Computed values

Task: estimate the HSE06 result for HgCd2Se2S [Cmc21, orthorhombic].
Answer: computed Eg (direct) 1.20 eV

Task: estimate the r²SCAN+rVV10 result for the (210) facet of cesium sodium yttrium chloride Cs2NaYCl6 [Fm-3m, cubic].
Answer: surface energy 0.34 J/m^2